Computed values

Calculations on cadmium substituting for indium (Cd_In) (next to 2 P and 2 Sb) in In2Ga3P2Sb3 in Cm, #8 (1 in 6) with DFT (LDA) (remark: doubtful: it includes the strain energy of another functional's geometry) yield an energy of substitution of 0.4 eV.
With r2SCAN+D4, we obtain for sodium substituting for barium (Na_Ba) in Ba4SrAu2O8 in I4/mmm, #139 (1 in 12) (remark: doubtful: it includes the strain energy of another functional's geometry) an energy of substitution of 3.8 eV.